{"formula": "Si solutes at the coherent Σ3 (112) twin, tilt axis [1-10], in bcc Mo", "case": "substitutional at Mo site, 2.74 solute atoms/nm²", "xc": "DFT (r2SCAN)", "shortest Si-Mo distance [Å]": 2.64, "Bader charge of the Si solute [e]": -0.57, "expansion normal to the boundary, relative to the clean one [Å]": -0.07}